When a bilayer with PtS2 on top of Mo0.5W0.5Te2 is calculated with HSE06 with r2SCAN's spin-orbit shift, the theoretical lower sheet's gap is 1.286 eV and the theoretical upper sheet's gap is 2.621 eV.